{"compound": "TiGaSi", "space_group": "Cmcm", "system": "(010) surface", "method": "PET-MAD", "ΔE_ads of undissociated CO (relaxed and computed with an ML potential) [eV]": -1.86}
{"compound": "Ti2InN", "space_group": "P63/mmc", "system": "(0001) surface", "method": "PET-MAD", "ΔE_ads of undissociated CO (relaxed and computed with an ML potential) [eV]": -3.10}
{"compound": "orthorhombic WB", "system": "(111)-oriented surface", "method": "PET-MAD", "ΔE_ads of undissociated CO (relaxed and computed with an ML potential) [eV]": -1.68}